First-principles data

* K₂LiAsS₄ (I-42m): r2SCAN+rVV10 net magnetic moment 0.00 μB per atom